monoclinic Cu₅Au₂ (C2/m, no. 12) | r²SCAN | states at Fermi level with spin-orbit coupling: 0.28 per eV per atom
CuMoO4 (Cmcm) | r²SCAN+U | energy above hull: 43 meV/atom | density: 4.82 g/cm³
monoclinic Gd₃Bi₂O₈ (Cm, no. 8) | HSE06 | calculated band gap: 0.69 eV
monoclinic C₁₅H₁₀CsNO₅ (P2₁, no. 4) | r²SCAN+rVV10 | mean Bader basin volume (Cs): 36.4 Å³ | mean Bader basin volume (C): 9.0 Å³ | mean Bader basin volume (O): 17.3 Å³ | mean Bader basin volume (N): 10.9 Å³ | mean Bader basin volume (H): 6.1 Å³